2H-molybdenum(IV) sulfide (P6_3/mmc, hexagonal), (V_{S} + N_{S}) complex, 2H polytype, at the measured lattice, charge +1, atom: S with 3 Mo at 2.37 to 2.42 Å, 3.3 Å from the defect; HSE06 ΔSCF on r2SCAN geometries (remark: such values missed their lab check, which had only other elements); ΔBE(S 2p) vs. defect-free bulk: 0.51 eV
1L MoS2 covered by amorphous Al2O3, S atom (bonded to 1 O at 1.53 Å and 3 Mo at 2.37 to 2.39 Å; 1.5 Å from the defect's centre; 1.3 Å into the monolayer MoS2 from the interface) at an O dangling bond (backed by one Al) (charge +1; 0.2 Å into the amorphous Al2O3 from the interface) in a stack; PBEsol ΔSCF on HSE06+D3(BJ) geometries (remark: atoms' shifts narrowly missed their lab check; one small model of the interface; atoms move off their sites); core-level S 2p binding-energy shift (relative to the mean line inside the monolayer MoS2 without the defect): 2.80 eV; initial-state part of the S 2p shift (relative to the mean line inside the monolayer MoS2 without the defect): 2.62 eV; final-state (screening) part of the S 2p shift (relative to the mean line inside the monolayer MoS2 without the defect): 0.18 eV
α-quartz silicon dioxide (P3_221, trigonal), (S_{O} + Mg_{Si}) complex, charge 0, atom: S with 1 O at 1.74 Å and 1 Si at 2.16 Å, part of the defect; HSE06 ΔSCF on r2SCAN geometries (remark: such values missed their lab check, which had only other elements); S 2p core-level shift with respect to S_O in the 0 charge state: 1.79 eV
2H-tungsten disulphide, Nb_{W} defect, 2H polytype, at the measured lattice, charge -1, atom: S with 2 W at 2.40 Å and 1 Nb at 2.44 Å, 2.4 Å from the defect; HSE06 ΔSCF on r2SCAN geometries (remark: such values missed their lab check, which had only other elements); ΔBE(S 2p) vs. defect-free bulk: -0.79 eV
h-BN on monolayer MoS2, S atom (bonded to 3 Mo at 2.39 Å; 1.5 Å into the monolayer MoS2 from the interface) in a stack; PBEsol ΔSCF on HSE06+D3(BJ) geometries (remark: atoms' shifts narrowly missed their lab check; one small model of the interface); core-level S 2p binding-energy shift (relative to the mean line inside the monolayer MoS2): 0.00 eV; initial-state part of the S 2p shift (relative to the mean line inside the monolayer MoS2): 0.00 eV; final-state (screening) part of the S 2p shift (relative to the mean line inside the monolayer MoS2): 0.00 eV
m-hafnium dioxide, (N_{i} + S_{O}) complex, charge -3, on the O site with 3 Hf at 2.04 to 2.14 Å, atom: S with 3 Hf at 2.32 to 2.51 Å and 6 O at 2.66 to 2.95 Å, part of the defect; r2SCAN ΔSCF (remark: such values missed their lab check, which had only other elements); S 2p core-level shift with respect to S_O in the 0 charge state: -0.71 eV; initial-state term of ΔE_B(S 2p) (reference: S on the O site, defect charge 0): -0.70 eV; final-state contribution to the S 2p core-level shift relative to S on the O site in charge state 0: -0.01 eV
gallium(III) nitride (GaN), (V_{N} + S_{N}) complex, charge 0, atom: S with 4 Ga at 2.26 to 2.40 Å, part of the defect; PBEsol ΔSCF on r2SCAN geometries (remark: such values missed their lab check, which had only other elements); S 2p core-level shift with respect to S_N in the +1 charge state: -0.47 eV
elemental silicon (Si), (O_{i} + S_{Si}) complex, charge +2, atom: S with 4 Si at 2.33 to 2.47 Å and 1 O at 2.84 Å, part of the defect; HSE06 ΔSCF on r2SCAN geometries (remark: such values missed their lab check, which had only other elements; one k-point can split like atoms by about 0.3 eV; less sure, as charge may have moved towards the hole); S 2p core-level shift with respect to S_Si in the 0 charge state: 1.43 eV
zinc(II) oxide (ZnO), (S_{O} + S_{O}) complex, charge +2, atom: S with 1 S at 2.16 Å and 4 Zn at 2.33 to 2.74 Å, part of the defect; HSE06 ΔSCF on r2SCAN geometries (remark: such values missed their lab check, which had only other elements); S 2p core-level shift with respect to S_O in the 0 charge state: 2.71 eV